hexagonal GaN, +2% biaxial strain in the (10-10) plane
functional: TM
strain energy: 9.840 meV atom⁻¹
average in-plane stress (tensile positive): 6.061 GPa